Calculations on the reaction O-SnBr3* + H2O → O-SnBr2(OH)* + HBr (co-reactant's ligand exchange; following O-H* + SnBr4 → O-SnBr3* + HBr; the grafted Sn is bonded to two O of the surface) on amorphous InGaZnO₄ with a surface OH concentration of 6.9 per nm² (surface supercell of 1.16 nm²) with transition-state theory on rev-vdW-DF2//r²SCAN+rVV10 (remark: r2SCAN+rVV10 missed its lab check on barriers; a lower path may exist; one patch of a glass that a learned potential made; the barrier may be largely the molecule's release from another site; the products lie above the transition state; the saddle may be that of another motion) yield a base-10 logarithm of the rate constant (s⁻¹) at 300 °C, with the adsorbed state as the initial state of 0.6 and a base-10 logarithm of the rate constant (s⁻¹) at 400 °C, with the adsorbed state as the initial state of 2.7.